Crystal  Space group  Case  Method  Electron effective mass m* [m0]
Al2TeS4  C2/m  -  r2SCAN+D3(BJ)  0.43
Zn3STe2  Imm2  -  EV93  0.17
Cu2CdTiSeS3  P1  -  DFT (LDA)  0.73
In2PbCl2Br2  C2/m  -1.2% biaxial strain in the (001) plane  DFT (LDA)  0.60